reaction Cu(hfac)(cod)* → Cu(hfac)* + cod* on Al-terminated θ-CuAl2(001) precovered with 1.6 CH3CH(CH2)CH3 per nm², 1.83 nm² cell, cod: 1,5-cyclooctadiene, hfac: hexafluoroacetylacetonate; optB88-vdW//rev-vdW-DF2 (remark: the same calculation in rev-vdW-DF2 missed its lab check on clean surfaces' barriers; the layer has a lower arrangement that the search missed; the saddle has no imaginary mode on a rigid slab; the surface itself rearranges; the layer rearranges into a lower form than its reference; further bonds break past the saddle); ETS − E(gas-phase reactant): -2.82 eV
Ru(C₆H₆)(chd)* → Ru(cyclo[CCHCHCHCHCH])(chd)* + H* on Ru(10-15) with 5.9 NH/nm² preadsorbed, 1.69 nm² cell, chd: 1,3-cyclohexadiene; RPBE//rev-vdW-DF2 (remark: the layer rearranges into a higher form than its reference, and a lower one may exist; the search may have missed a lower arrangement of the layer); ETS − E(gas-phase reactant): 1.46 eV; transition-state destabilisation relative to the clean surface, both energies referenced to the gas (positive = less stable): 2.21 eV
CO dissociation (CO* → C* + O*) on Mo(110) with atomic chlorine preadsorbed at 8.9 nm⁻², supercell area of 1.12 nm²; RPBE//rev-vdW-DF2 (remark: the barrier may be too high, as the path starts above the reactants' lowest state; any barrier to entering the layer is left out); ETS − E(gas-phase reactant): 1.37 eV
surface reaction AlH(CH₃)₂(ads) → Al(CH₃)₂(ads) + H(ads) on Al/Sc-terminated Al₃Sc(111) initially covered with 8.6 Br adatoms per nm², supercell area of 1.16 nm²; RPBE//rev-vdW-DF2 (remark: the saddle has no imaginary mode on a rigid slab; any barrier to entering the layer is left out; the top lies below the separated reactants or products); ETS − E(gas-phase reactant): 0.27 eV
TiF₄* → TiF₃* + F* step on Al-terminated Al₃Ti(110) at a CH₃ precoverage of 7.1 nm⁻², supercell area of 1.4 nm²; RPBE//rev-vdW-DF2 (remark: the layer has a lower arrangement that the search missed; counts from the reactant's rearranged layer; the top may be too high, as its layer is in a higher form than the reactant's; the search may have missed a lower arrangement of the layer; the layer is metastable); ETS − E(gas-phase reactant): 1.55 eV; transition-state destabilisation relative to the clean surface, both energies referenced to the gas (positive = less stable): 1.85 eV
SiH₃N(CH₃)₂* → N(CH₃)₂* + SiH₃* on tetragonal MoSi₂(112) (Si-terminated) with 1.8 C₆H₆/nm² preadsorbed, supercell area of 1.65 nm²; r2SCAN+rVV10//rev-vdW-DF2 (remark: the same calculation in rev-vdW-DF2 missed its lab check on clean surfaces' barriers; the barrier may be too high, as the path starts above the reactants' lowest state; the surface itself rearranges; any barrier to entering the layer is left out); ETS − E(gas-phase reactant): 0.28 eV
reaction NiCp(NO)* → Ni(cyclo[CCHCHCHCH])(NO)* + H* on Ni/Si-terminated NiSi(111) precovered with 4.3 I per nm², supercell area of 1.16 nm²; r2SCAN+rVV10//rev-vdW-DF2 (remark: the same calculation in rev-vdW-DF2 missed its lab check on clean surfaces' barriers; the barrier may be too high, as the path starts above the reactants' lowest state; the layer rearranges into a higher form than its reference, and a lower one may exist); ETS − E(gas-phase reactant): -0.25 eV; transition-state destabilisation relative to the clean surface, both energies referenced to the gas (positive = less stable): 1.34 eV
Cl loss from adsorbed AlCl₃ to give AlCl₂* and Cl* on the Al/Ni termination of NiAl(110) in the presence of preadsorbed Ni (22.4 atoms nm⁻²), supercell area of 0.94 nm²; rev-vdW-DF2 (remark: this method missed its lab check on clean surfaces' barriers); ETS − E(gas-phase reactant): -2.47 eV; transition-state destabilisation relative to the clean surface, both energies referenced to the gas (positive = less stable): -1.13 eV
reaction CoCp(CO)2* → Co(CO)2* + (Cp)* on Si-terminated CoSi2(111) precovered with 2.0 (Cp) per nm², supercell area of 1.49 nm²; RPBE//rev-vdW-DF2 (remark: the layer rearranges into a higher form than its reference, and a lower one may exist; the search may have missed a lower arrangement of the layer; any barrier to entering the layer is left out; DFT didn't follow the whole path); ETS − E(gas-phase reactant): 1.62 eV
surface reaction HCl(a) → Cl(a) + H(a) over Al-terminated RuAl(100) precovered by Cl at 5.6 per nm², supercell area of 1.07 nm²; r2SCAN+rVV10//rev-vdW-DF2 (remark: the same calculation in rev-vdW-DF2 missed its lab check on clean surfaces' barriers; the search may have missed a lower arrangement of the layer; any barrier to entering the layer is left out); ETS − E(gas-phase reactant): -0.43 eV
the reaction Nb(CH3)3Cl2* → Nb(CH3)2Cl2* + CH3* on Si-terminated NbSi2(10-12) precovered with 13.7 Si per nm², 1.53 nm² cell; optB88-vdW//rev-vdW-DF2 (remark: the same calculation in rev-vdW-DF2 missed its lab check on clean surfaces' barriers; the layer has a lower arrangement that the search missed; the barrier may be too high, as the path starts above the reactants' lowest state); ETS − E(gas-phase reactant): -0.28 eV; transition-state destabilisation relative to the clean surface, both energies referenced to the gas (positive = less stable): 1.13 eV
O₂(ads) → 2 O(ads) on Ir(111) with 7.8 preadsorbed Cl atoms per nm², supercell area of 1.03 nm²; RPBE//rev-vdW-DF2 (remark: the layer rearranges into a higher form than its reference, and a lower one may exist; the search may have missed a lower arrangement of the layer; any barrier to entering the layer is left out); ETS − E(gas-phase reactant): 0.22 eV